First-principles data

With PBEsol, we obtain for Ga2Al4N5P [P3m1] ((11-20)-plane biaxial strain: +2.25%, cell clamped out of plane) a lowest optical phonon at the zone centre (negative if imaginary) of 71.04 cm⁻¹.

Calculations on ScInCdAl [Pmmm] with PET-MAD-S 1.6 (machine-learned potential) yield a lowest optical phonon at the zone centre (negative if imaginary) of 85.84 cm⁻¹.

Calculations on aluminum thiophosphate [I-4] with r2SCAN yield a lowest optical phonon at the zone centre (negative if imaginary) of 110.6 cm⁻¹.

With r²SCAN+rVV10, we obtain for Zr3SSeTe4 [P3m1] a lowest optical phonon at the zone centre (negative if imaginary) of 19.12 cm⁻¹.

Calculations on PdAu4Sn [C2/m] (under biaxial strain of +0.75% in the (010) plane) with SevenNet-l3i5 (machine-learned potential) yield a lowest optical phonon at the zone centre (negative if imaginary) of 36.79 cm⁻¹.

With r2SCAN, we obtain for Pb3SiGe4 [Amm2] a lowest optical phonon at the zone centre (negative if imaginary) of 23.39 cm⁻¹.

Calculations on Pb5Se4Te [R-3m] with r2SCAN yield a lowest optical phonon at the zone centre (negative if imaginary) of 21.31 cm⁻¹.

Calculations on Au3Al [Imm2] with PET-OMat-S (machine-learned potential) (remark: doubtful: it relaxed to a cell whose proportions differ from the given one's by over 8%) yield a lowest optical phonon at the zone centre (negative if imaginary) of 41.00 cm⁻¹.

With PET-MAD-S 1.6 (machine-learned potential), we obtain for Ac2Lu2Te5S [Cm] a lowest optical phonon at the zone centre (negative if imaginary) of 40.09 cm⁻¹.

Calculations on Mg3TaRh4 [R-3m] with PET-MAD-S 1.6 (machine-learned potential) yield a lowest optical phonon at the zone centre (negative if imaginary) of 116.4 cm⁻¹.

With PBEsol, we obtain for BiSeO [I4/mmm] a lowest optical phonon at the zone centre (negative if imaginary) of 53.09 cm⁻¹.

Calculations on stannic chloride [I-42m] with PET-OMAD-S+D3(BJ) (machine-learned potential) yield a lowest optical phonon at the zone centre (negative if imaginary) of 67.70 cm⁻¹.

With r2SCAN, we obtain for Al3P2Sb [P3m1] a lowest optical phonon at the zone centre (negative if imaginary) of 66.83 cm⁻¹, a mean lattice thermal conductivity at 300 K of 35.34 W/(m K), a lattice thermal conductivity across the c axis at 300 K of 43.21 W/(m K), a lattice thermal conductivity along the c axis at 300 K of 19.61 W/(m K) and a mean lattice thermal conductivity at 300 K with a single isotope of each element of 35.88 W/(m K).

With r2SCAN, we obtain for K4AuBr2Cl [P2/m] (on the lattice of Rb4AuBr2Cl) a lowest optical phonon at the zone centre (negative if imaginary) of 35.53 cm⁻¹, a mean electronic relative permittivity of 2.527 and a long-wavelength refractive index (mean over directions) of 1.589.

With HSE06+D3(BJ), we obtain for In3GaSe3S [Cm] (+1% [001] uniaxial strain) a lowest optical phonon at the zone centre (negative if imaginary) of 45.14 cm⁻¹.

With rVV10, we obtain for HfPt2SSe5 [P3m1] (on the lattice of TiPt2SSe5) a lowest optical phonon at the zone centre (negative if imaginary) of 26.54 cm⁻¹.

With HSE06+D3(BJ), we obtain for tetraphosphorus triselenide [Pnma] (same cell size and shape as As4Se3) a lowest optical phonon at the zone centre (negative if imaginary) of 27.02 cm⁻¹.

Calculations on γ-GaSe [R3m] with PET-OMAD-S+D3(BJ) (machine-learned potential) yield a lowest optical phonon at the zone centre (negative if imaginary) of 49.37 cm⁻¹.

Calculations on BaOsO3 [Pm-3m] with BEEF-vdW yield a lowest optical phonon at the zone centre (negative if imaginary) of 119.2 cm⁻¹.

Calculations on Ag4SnSb [P4/mmm] with PBEsol yield a lowest optical phonon at the zone centre (negative if imaginary) of 47.94 cm⁻¹.

Calculations on antiperovskite Ni3ZnC ((001)-plane biaxial strain: +1.6%, cell clamped out of plane) with HSE06 yield a lowest optical phonon at the zone centre (negative if imaginary) of 141.8 cm⁻¹.

Calculations on RbInC2O6 [R-3] with r2SCAN yield a lowest optical phonon at the zone centre (negative if imaginary) of 74.31 cm⁻¹, a mean electronic relative permittivity of 2.588, a long-wavelength refractive index (mean over directions) of 1.609 and a birefringence (extraordinary less ordinary index) of -0.203.

Calculations on MgCuZn2Se4 [I-42m] with PBEsol yield a lowest optical phonon at the zone centre (negative if imaginary) of 68.56 cm⁻¹.

With r2SCAN, we obtain for C15 NbCr2 [Fd-3m] ((001)-plane biaxial strain: +1.5%, cell clamped out of plane) a lowest optical phonon at the zone centre (negative if imaginary) of 186.0 cm⁻¹.